Simulation summary

| formula | symmetry | method | result |
|---|---|---|---|
| monoclinic Co2 Nb4 Pt1 Se12 | No. 12 | r²SCAN+rVV10 | energy of formation -0.80 eV/atom |
| Th2AsON | P3m1 | HSE06 with spin-orbit coupling where it matters, at 300 K | density-of-states mass of the electrons in HSE06 0.73 mₑ |